First-principles data

At the rigid-ion Morse (force field) level, orthorhombic GeSiO4 (space group Pmn21) (+2.4% biaxial strain in the (001) plane, other dimensions held) shows a strain energy per atom of 21.70 meV atom⁻¹ and a mean in-plane stress σ_∥ (positive = tensile) of 15.49 GPa.
According to GGA-PBE, hexagonal Rb3Cl2Br (space group P-6m2) (-1.2% uniaxial strain along [0001]) has a calculated electronic band gap of 4.28 eV.
At the r²SCAN level, trigonal GaIn2P3 (space group P3m1) shows an elastic tensor component C33 of 148.4 GPa, an elastic tensor component C44 of 34.81 GPa, a Voigt-Reuss-Hill Poisson ratio ν_VRH of 0.271, an empirical Vickers hardness estimate of 5.953 GPa, a longitudinal wave velocity of the polycrystalline aggregate of 5.255 km/s and a polycrystalline transverse sound velocity of 2.945 km/s.
At the r²SCAN level, SnWS2Se2 (space group Cm) shows an electronic DOS in a window of about ±0.2 eV centered on the Fermi energy of 0.227 states/eV per atom.
At the r²SCAN level, tetragonal Al2RhIr (space group P4/mmm) (+2% biaxial strain in the (001) plane) (remark: without LO-TO splitting) shows a top zone-centre optical mode of 417 cm-1.
According to PET-OMAD-S (machine-learned potential), L12 Pt3Ge has a Voigt–Reuss–Hill shear modulus of 62.02 GPa, an E_VRH of 171.1 GPa, an elastic tensor component C11 of 302.7 GPa, an elastic tensor component C12 of 202.1 GPa, an elastic tensor component C44 of 71.32 GPa and a Voigt-Reuss-Hill Poisson ratio ν_VRH of 0.379.
According to PET-MAD-S 1.6 (machine-learned potential), trigonal GaCuSeTe (space group P3m1) has a ΔH_f of -0.40 eV/atom.
At the GGA-PBE level, tetragonal Ga2CuPt (space group P4/mmm) shows a lowest optical-branch frequency at the BZ center (negative for an imaginary mode) of 63.27 cm-1.
At the optB88-vdW level, tetragonal VSi2 (space group I4/mmm) shows a lowest optical-branch frequency at the BZ center (negative for an imaginary mode) of 276.1 cm-1.
At the GFN1-xTB (tight binding) level, cubic Si3N4 (+1% biaxial strain in the (001) plane, other dimensions held) shows a strain energy per atom of 3.285 meV atom⁻¹ and a mean in-plane stress σ_∥ (positive = tensile) of 5.697 GPa.
According to PBE+D3(BJ), Mo2VReS8 (space group Pmm2) (+2% biaxial strain in the (010) plane) has an a of 3.209 angstrom, a length of lattice vector b of 11.59 angstrom, a c lattice constant of 5.550 angstrom, a crystallographic density D_x of 5.516 g/cc, an average nearest-neighbor distance of 2.378 angstrom and a min. S–1NN distance of 2.353 angstrom.
According to GGA-PBE, γ-CuTi (-2% uniaxial strain along [001]) has a mean transverse strain ε_trans of 0.747 %.